Simulation summary

| Crystal | Symmetry | Case | Theory | Remark | Result |
|---|---|---|---|---|---|
| gallia | R-3c | α-Al2O3 structure type, shear plane (0001), shear direction [-1100], other σij = 0 | PBEsol | - | true shear stress τ at γ = 1.4% 1.12 GPa; true shear stress τ at γ = 3.5% 2.77 GPa; true shear stress τ at γ = 7% 5.49 GPa; true shear stress τ at γ = 10.5% 8.00 GPa; true shear stress τ at γ = 14% 10.2 GPa |
| indium | I4/mmm | bct, (011)[11-1] shear, other stress components relaxed | RPBE | in r2SCAN the structure is unstable, or nearly so, even before it's strained; so low a stress is rough, and there may be a later peak | true shear stress τ at γ = 19.9% 0.46 GPa; true shear stress τ at γ = 20.5% 0.46 GPa; true shear stress τ at γ = 21% 0.45 GPa |
| GeTe | R3m | polar rhombohedral structure, in shear on (11-20) along [-1101], other stresses relaxed | PBEsol | - | true shear stress τ at γ = 7% 3.28 GPa; true shear stress τ at γ = 10.5% 3.80 GPa; true shear stress τ at γ = 12.2% 3.89 GPa; true shear stress τ at γ = 14% 3.85 GPa; true shear stress τ at γ = 17.5% 3.50 GPa |
| Os | P63/mmc | in shear on (0001) along [2-1-10], other stresses relaxed | PBEsol | - | true shear stress τ at γ = 1.4% 3.88 GPa; true shear stress τ at γ = 3.5% 9.55 GPa; true shear stress τ at γ = 7% 18.0 GPa |
| Ni3Sn4 intermetallic | C2/m | Ni3Sn4-type structure, axes b < c < a, β = 105°, in shear on (100) along [010], other stresses relaxed | PBEsol | - | true shear stress τ at γ = 1.4% 0.77 GPa; true shear stress τ at γ = 3.5% 1.93 GPa; true shear stress τ at γ = 7% 3.81 GPa; true shear stress τ at γ = 10.5% 5.51 GPa; true shear stress τ at γ = 14% 7.01 GPa; true shear stress τ at γ = 17.5% 8.27 GPa |
| Ge | Fd-3m | ordered alloy with Sn on 1 of 8 Ge sites, neutral Ge7Sn cell of symmetry P-43m, in shear on (111) along [11-2], other stresses relaxed | r2SCAN | - | true shear stress τ at γ = 21% 5.15 GPa; true shear stress τ at γ = 24.5% 5.16 GPa; true shear stress τ at γ = 28% 5.25 GPa; true shear stress τ at γ = 31.5% 5.22 GPa; true shear stress τ at γ = 35% 5.06 GPa |
| niobium trialuminide | I4/mmm | D022 structure, shear on the (110) plane in the [1-11] direction, remaining stresses relaxed to zero | RPBE | - | true shear stress τ at γ = 1.4% 1.27 GPa; true shear stress τ at γ = 3.5% 3.16 GPa; true shear stress τ at γ = 7% 6.19 GPa; true shear stress τ at γ = 10.5% 8.97 GPa; true shear stress τ at γ = 14% 11.3 GPa; true shear stress τ at γ = 17.5% 12.9 GPa |
| cobalt | P6_3/mmc | (0001)[1-100] shear superimposed on a constant hydrostatic tensile stress of 2 GPa, other stress components relaxed, stress and strain relative to the hydrostatic state | PBEsol | - | true shear stress τ at γ = 14% 3.96 GPa |